Calculated properties

r2SCAN+rVV10 run on slab model of the orthorhombic Pca21 ZrO₂ (111) surface (free-standing, 5 cation layers), polar along c, F⁻ addition (positive face) paired with O-to-F exchange (negative face), 2 of each per cell, in-plane area 46 Å² (remark: not checked against measurements) finished: cation Bader charge averaged over cation layer 1 (layer 1 at the positive polar face) = 2.67 e, cation Bader charge averaged over cation layer 2 (layer 1 at the positive polar face) = 2.68 e, cation Bader charge averaged over cation layer 3 (layer 1 at the positive polar face) = 2.68 e, cation Bader charge averaged over cation layer 4 (layer 1 at the positive polar face) = 2.68 e, cation Bader charge averaged over cation layer 5 (layer 1 at the positive polar face) = 2.67 e
r2SCAN+rVV10 run on unsupported 5-cation-layer HfO₂ (101) slab cleaved from the tetragonal P42/nmc phase, 1 oxygen per 45 Å² of each face exchanged for 2 fluorine apiece, indices for lattice parameters 3.6, 3.6 and 5.2 Å (remark: not checked against measurements; it may have no barrier to the lower form; only metastable) finished: average cation Bader charge in cation layer 1 from the surface (averaged over both surfaces) = 2.67 e, average cation Bader charge in cation layer 2 from the surface (averaged over both surfaces) = 2.67 e, average cation Bader charge in cation layer 3 from the surface (averaged over both surfaces) = 2.68 e
r2SCAN+rVV10 run on slab model of the orthorhombic Pca21 Hf₀.₅Zr₀.₅O₂ (011) surface (free-standing, 8 cation layers), polar axis c, Hf and Zr in alternate planes, with 2 × (F⁻ added on the positive face and O replaced by F on the negative face) per 37 Å² cell, faces named by its polarization as cut (remark: not checked against measurements; the film left that phase as it relaxed, and what it became depends on the search) finished: cation Bader charge averaged over cation layer 1 (layer 1 at the positive polar face) = 2.64 e, cation Bader charge averaged over cation layer 2 (layer 1 at the positive polar face) = 2.67 e, cation Bader charge averaged over cation layer 3 (layer 1 at the positive polar face) = 2.66 e, cation Bader charge averaged over cation layer 4 (layer 1 at the positive polar face) = 2.67 e, cation Bader charge averaged over cation layer 5 (layer 1 at the positive polar face) = 2.67 e, cation Bader charge averaged over cation layer 6 (layer 1 at the positive polar face) = 2.66 e